Simulation summary

When the TiO$_2$-terminated (001) face of tetragonal SrTiO$_3$, bare to begin with, after each of 7.4 O per nm² is replaced by 2 F (1.21 nm² cell) is calculated with r2SCAN+rVV10 (remark: a rebuilt layer, which a real surface needn't reach; from a provisional projection; the slab may be too thin), the mean Sr–F ICOHP for added F bonded to 1 Sr and 1 Ti is -0.83 eV, the mean ICOBI bond order per F–Sr bond for added F bonded to 1 Sr and 1 Ti is 0.08, the mean Ti–F ICOHP for added F bonded to 1 Sr and 1 Ti is -4.40 eV and the ⟨ICOBI⟩_F–Ti bond order for added F with 1 Sr and 1 Ti neighbours is 0.58.